With PBEsol, we obtain for Mg3Rh4Pd2Ga2Sb (space group I4/mmm) a ΔH_f of -0.6 eV atom⁻¹. Calculations on Y4NiS3 (space group P2/c) with r²SCAN yield a ΔH_f of -1.8 eV atom⁻¹. Calculations on Cu1 N1 Sc3 Zn2 (space group Imma) with r²SCAN yield a ΔH_f of -0.9 eV atom⁻¹. With r²SCAN, we obtain for Ho3 O7 Ta1 (space group P1) a ΔH_f of -3.7 eV atom⁻¹.